{"formula": "a Si dangling bond (backed by three N) with B in place of the Si near the interface of Si3N4 on the polar faces of GaN", "case": "5.1 Å into the amorphous Si3N4 from interface 2, the N face, (000-1), of GaN against Si3N4", "xc": "DFT-HSE06", "remark": "one site in one model; shallow levels aren't counted", "stable charge across the gap of GaN [e]": 0.00}
{"formula": "Ga dangling bond with three N back-bonds plus an added F atom near the interface between SiO2 and GaN(1-100)", "case": "0.7 Å into the GaN from interface 2", "xc": "DFT-r2SCAN", "remark": "one site in one model; shallow levels aren't counted; a lower structure may be missing", "stable charge across the gap of GaN [e]": 0.00}